Calculated properties

DFT (PBEsol) predicts that the band of the Si-O stretch of OH bonded to Si (mixed with the motion of the slab's own bonds; one mode per cell) at the reacting site before the step O-H* + O-Hf(OMe)3* → (O)2Hf(OMe)2* + MeOH (earlier: Hf(OMe)4 monomer binds at O-H and loses OMe as MeOH) on amorphous SiO2 with 4.1 OH/nm² (cell covering 1.5 square nanometres) (remark: not checked against measurements; one small patch, and a learned potential made the glass) has an IR intensity per cell from the dynamic dipole normal to the surface of 6.7 km/mol.